Formula; Space group; Case; Theory; Remark; Result
AgCu₂InS₄; I4̄2m, No. 121; -; PBEsol+D3(BJ); -; DOS within ~0.2 eV of EF 0.624 states/eV per atom
cupric oxide; P4₂/mmc, No. 131; +2.4% uniaxial deformation along [001]; PET-MAD-S 1.6 (machine-learned potential); -; "strain energy 5.093 meV/atom; uniaxial stress (tension positive) 6.467 GPa"
CSc₃Si; Pm3̄m, No. 221; -; DFT (r2SCAN); without LO-TO splitting; maximum zone-center phonon frequency (no LO-TO splitting) 561 1/cm
Hf₂NZr; Immm, No. 71; -; DFT (PBEsol); without LO-TO splitting; maximum zone-center phonon frequency (no LO-TO splitting) 571 1/cm